When NbRu2NiAl2 (space group Amm2, #38) is calculated with WC, the mean density of states in a window of roughly ±0.4 eV centred on EF is 0.551 states/eV per atom.

When a Cd-for-Ga substitution in ScAuGa (space group P-6m2, #187) (1 in every 12 substituted) is calculated with HSE, the mean density of states in a window of roughly ±0.4 eV centred on EF is 0.309 states/eV per atom.

When Zr3PdCu2Al3 (space group P-62m, #189) is calculated with r²SCAN, the mean density of states in a window of roughly ±0.4 eV centred on EF is 0.504 states/eV per atom.

We ran r²SCAN on a neutral Ti vacancy in Ti3Cu2O (space group P4132) (24-atom cell) and found that its mean radial displacement of the defect's first coordination shell (positive outward) is 0.100 Å and its displacement d_max of the most displaced host atom is 0.261 Å.

We ran r²SCAN on a neutral Se vacancy in ordered Cd0.5Zn0.5S0.75Se0.25 (space group Amm2, #38) (simulation box of 32 atoms) and found that its mean radial displacement of the defect's first coordination shell (positive outward) is -0.198 Å and its displacement d_max of the most displaced host atom is 0.692 Å.

We ran r²SCAN on CrMo3C2 (space group Fmm2) and found that its volume per atom is 11.1 Å³ per atom.

When a neutral O vacancy (site 1 of 2) in CsRbLa2O4 (space group P-6m2) (32-atom cell) is calculated with r²SCAN, the mean radial displacement of the defect's first coordination shell (positive outward) is 0.075 Å and the displacement d_max of the most displaced host atom is 0.113 Å.

We ran r²SCAN on an In-for-Ag substitution in Ag2Cu3Al8 (space group Cmmm, #65) (1 in every 4 substituted) and found that its substitutional energy is 1.25 eV.

When In2HfSiO7 (space group Cm, #8) is calculated with r²SCAN, the ρ is 6.118 g/cm^3, the mean nearest-neighbour (NN) spacing is 1.828 Å, the length of lattice vector a is 6.605 Å, the b-axis length is 8.819 Å, the c-axis length is 5.207 Å and the lattice angle β of the conventional cell is 101.1 degrees.

We ran DFT-LDA on the (101) surface of ZrNb2N (space group P4/nmm) (9.4 Å film) and found that its mean density of states in a window of roughly ±0.2 eV centred on EF is 0.868 states/eV per atom.

When Ga4Al3N5P2 (space group Cm) is calculated with HSE, the calculated maximum bandgap in the neighbourhood of the Fermi energy is 0.448 eV and the calculated highest occupied to lowest unoccupied eigenvalue gap is 0.448 eV.

When a Cd-for-Au substitution (site 5 of 6) in LaAu10Ag2 (space group P-1, #2) (1 in every 20 substituted) is calculated with vdW-DF2, the mean density of states in a window of roughly ±0.4 eV centred on EF is 0.322 states/eV per atom.

When a neutral Al vacancy (site 2 of 5) in GaAl5P2As4 (space group P3m1, #156) (simulation box of 48 atoms) is calculated with WC (remark: doubtful: the moment doesn't fit the electron count, so bands are partly filled on this k-mesh), the cell spin magnetic moment is 1.165 Bohr magnetons and the maximum spin magnetic moment on a single atom is 0.183 Bohr magnetons.

When a (010) slab of Zr2Ti3Ge4 (space group P21/c, #14) (10.3 Å slab) is calculated with DFT-LDA (remark: doubtful: it includes the strain energy of another functional's geometry), the surface energy σ is 2.41 J m⁻².

We ran HSE on an As-for-Si substitution (4-fold site) in La2Cu4ZnSi3 (space group C222, #21) (1 in every 9 substituted) and found that its mean density of states in a window of roughly ±0.4 eV centred on EF is 0.327 states/eV per atom.

We ran r2SCAN+SOC on a neutral N vacancy (site 6 of 6) in HfZr4TiN6 (space group P3m1, #156) (simulation box of 36 atoms) and found that its mean density of states in a window of roughly ±0.4 eV centred on EF is 0.347 states/eV per atom.

When Na5PO4Te (space group P4/nmm, #129) is calculated with TASK, the conduction-band effective mass is 0.44 mₑ.

When a neutral Hf-on-Ta antisite in HfTa2Nb2C5 (space group C2/m, #12) (simulation box of 30 atoms) is calculated with HSE, the mean density of states in a window of roughly ±0.4 eV centred on EF is 0.251 states/eV per atom.

When a neutral Sb vacancy (3-fold site) in InSb2Se3 (space group P-3m1, #164) (simulation box of 48 atoms) is calculated with r2SCAN+D3(BJ), the mean radial displacement of the defect's first coordination shell (positive outward) is -0.166 Å and the displacement d_max of the most displaced host atom is 0.179 Å.

We ran DFT-LDA on a Sc-for-Zr substitution (13-fold site) in Zr6RuBi2 (space group P31m, #157) (1 in every 18 substituted) (remark: doubtful: it includes the strain energy of another functional's geometry) and found that its substitutional energy is -0.24 eV.

We ran r²SCAN on a neutral Ni-on-Ge antisite in Ni3Ge (space group P63/mmc, #194) (simulation box of 24 atoms) and found that its mean density of states in a window of roughly ±0.4 eV centred on EF is 1.030 states/eV per atom, its spin polarisation near the Fermi level is -28.79 % and its maximum spin magnetic moment on a single atom is 0.758 Bohr magnetons.

When YIrBi (space group P-62m, #189) is calculated with PET-OMat-S (machine-learned potential), the heat of formation is -0.62 eV per atom.

We ran DFT-LDA on CaSc2In3 (space group P4/mmm) and found that its mean density of states in a window of roughly ±0.4 eV centred on EF is 0.729 states/eV per atom.

When Hg5Se2Te3 (space group I-4m2) is calculated with PET-MAD-S 1.6 (machine-learned potential) (remark: without LO-TO splitting), the ω_max(Γ) is 146 cm-1.

We ran GGA-PBEsol on a (100) slab of Rh2ZnIn2 (space group P4/mbm, #127) (6.5 Å slab) and found that its mean density of states in a window of roughly ±0.2 eV centred on EF is 0.794 states/eV per atom.

When a (10-10) slab of Mg2YPd4Al (space group R-3m, #166) (5.2 Å slab) is calculated with PET-OMAD-S (machine-learned potential), the surface energy σ is 1.29 J m⁻².

We ran WC on a (100) slab of FeCo4 (space group I4/m, #87) (9.4 Å slab) and found that its E_vac − EF is 4.25 eV.

We ran r²SCAN on a neutral Pd vacancy (next to 6 Au, 3 In and 3 Pd) in Pd4Au3In2 (space group C2/m, #12) (relative to the pure elements, supercell of 36 atoms) and found that its defect formation enthalpy ΔHf is 0.99 eV.

We ran HSE on a (001) slab of NaAlSe2 (space group C2/m, #12) (5.6 Å slab) and found that its calculated minimum vertical band gap is 3.275 eV.

When Sc6Bi3TeS2 (space group C2/m, #12) is calculated with r²SCAN, the bulk modulus is 74 GPa.

When a (11-20) slab of Sr2TeBr2 (space group P-3m1, #164) (4.7 Å slab) is calculated with GGA-PBEsol, the electron affinity is 2.30 eV.

When a neutral Mo-on-Si antisite (next to 1 Mo, 5 Si and 4 Zr) in Zr2MoSi6 (space group C222, #21) (relative to the pure elements, supercell of 36 atoms) is calculated with r2SCAN+SOC (remark: doubtful: it includes the strain energy of another functional's geometry), the defect formation enthalpy ΔHf is 2.35 eV.